LC-ωPBE-D3(BJ)/SMD//B3LYP-D4 gives the aqueous Si-Si bond oxidation reaction SiH(SiH3)2-SiH3 + Cl2 (cluster model of silicon) (3 further explicit waters, etchant at 1 mol/L, one-step oxidation) (remark: this method missed its lab check) a reactant-complex free energy at 25 °C, referenced to the free reactants of 27.9 kJ/mol, a Gibbs energy of the transition state relative to the separated reactants (Si-Cl forms, Si-O forms, Si-Si breaks, Cl-Cl breaks and H transfer, 25 °C) of 112.3 kJ/mol and a ΔG of the product complex vs. separated reactants (25 °C) of -351.0 kJ/mol.
ωB97M-V/C-PCM//B3LYP-D4 predicts that Si-Si oxidation in SiH2(OH)-Si(SiH3)2GeH3 (SiGe model cluster) by H2O2(aq) (3 further explicit waters, etchant at 1 mol/L, multistep oxidation) (remark: this method missed its lab check) has a reactant-complex free energy at 25 °C, referenced to the free reactants of 28.2 kJ/mol, a G_rel of the 1st intermediate (adduct, T = 25 °C, referenced to separated reactants) of 86.1 kJ/mol, a Gibbs free energy of the second intermediate (adduct) relative to the separated reactants at 25 °C of 43.4 kJ/mol, a Gibbs energy of the third transition state relative to the separated reactants (Si-O forms, Si-Si breaks, O-O breaks and H transfer, 25 °C) of 85.9 kJ/mol and a ΔG of the product complex vs. separated reactants (25 °C) of -479.6 kJ/mol.
ωB97M-V/C-PCM//B3LYP-D4 gives the NH3-aided aqueous reaction of water with the AlN model cluster Al(OH)2(H2O)-NHAl(OH)2(H2O) that breaks the Al–N bond (3 further explicit waters, etchant at 1 mol/L, hydrolysis) (remark: this method missed its lab check; includes the metal's uptake of water; the metal may hold too few waters; forms with a further bridge, which can be much lower, were left out) a reactant-complex free energy at 25 °C, referenced to the free reactants of -27.4 kJ/mol, a Gibbs energy of the transition state relative to the separated reactants (Al-N breaks and H transfer, 25 °C) of 16.4 kJ/mol and a ΔG of the product complex vs. separated reactants (25 °C) of -69.3 kJ/mol.
LC-ωPBE-D3(BJ)/SMD//B3LYP-D4 gives the aqueous oxidation of the Si-As bond of SiH2(OH)-AsH2 (a cluster model of arsenic-doped silicon) by H2O2 (3 further explicit waters, etchant at 1 mol/L, multistep oxidation) (remark: this method missed its lab check) a reactant-complex free energy at 25 °C, referenced to the free reactants of 22.2 kJ/mol, a relative Gibbs energy of the intermediate adduct (25 °C, separated reactants taken as zero) of 72.6 kJ/mol, a Gibbs energy of the second transition state relative to the separated reactants (As-O forms, Si-As breaks, O-O breaks and 2 H transfers, 25 °C) of 113.9 kJ/mol and a ΔG of the product complex vs. separated reactants (25 °C) of -361.5 kJ/mol.